{"formula": "CrGe(1 1 0) surface", "sg": "P2₁3, cubic", "xc": "DFT-r2SCAN", "γ_surf [J m-2]": 1.0}
{"formula": "GaSiO₃(21-30) surface", "sg": "P-31m, trigonal", "xc": "DFT-r2SCAN", "γ_surf [J m-2]": 0.9}
{"formula": "CsNaZn3O4", "sg": "Cm", "case": "(201) surface", "xc": "DFT-r2SCAN", "γ_surf [J m-2]": 0.5}
{"formula": "MgZr₂Ag(1 1 1) surface", "sg": "P4/mmm, tetragonal", "xc": "DFT-r2SCAN", "γ_surf [J m-2]": 1.4}